First-principles data

one C atom on free-standing graphene with a divacancy rebuilt as three pentagons and three heptagons / RPBE-D3(0) on r²SCAN+rVV10 geometries (remark: r2SCAN+rVV10 missed the one such barrier measured; bonds of the sheet break open; may not be converged; changing places with one of the sheet's atoms may be far easier; partly strain, at r2SCAN+rVV10's lattice constant) / relative energy ΔE at the permeation TS (vs. free atom): -3.22 eV / energy relative to an adatom on the pristine sheet, at the transition state for passing through: -2.09 eV
one S atom on free-standing monolayer 1H-WSe2 with one Se vacancy in the upper face / HSE06-D3(BJ) on r²SCAN+rVV10 geometries (remark: r2SCAN+rVV10 missed the one such barrier measured; bonds of the sheet break open; partly strain, at r2SCAN+rVV10's lattice constant) / relative energy ΔE at the permeation TS (vs. free atom): 0.69 eV / energy relative to an adatom on the pristine sheet, at the transition state for passing through: 2.42 eV
Re adatom on free-standing 1L 1H-MoSe$_{2}$ with a MoSe6 nanopore (one Mo and all six Se bonded to it absent) / r²SCAN+rVV10 (remark: this method missed its lab check; includes a lasting relaxation of the sheet; the empty opening is metastable) / E$_{TS}$ (through-sheet penetration, free atom = 0): -6.71 eV / energy of the penetration transition state referenced to bulk Re: 1.25 eV / transition-state energy for passing through the sheet, relative to an adatom on the pristine sheet: -5.39 eV
one Ta atom on free-standing monolayer 1H-MoSe2 with two neighbouring empty Se columns / r²SCAN+rVV10 (remark: this method missed its lab check) / E$_{TS}$ (through-sheet penetration, free atom = 0): -6.81 eV / energy of the penetration transition state referenced to bulk Ta: 1.50 eV / transition-state energy for passing through the sheet, relative to an adatom on the pristine sheet: -4.30 eV
single P atom on free-standing 1H-WS$_{2}$ (monolayer), two S vacancies, one per face, at the shortest possible distance / r²SCAN+rVV10 (remark: r2SCAN+rVV10 missed the one such barrier measured; bonds of the sheet break open) / relative energy ΔE at the permeation TS (vs. free atom): -2.00 eV / energy relative to an adatom on the pristine sheet, at the transition state for passing through: -1.42 eV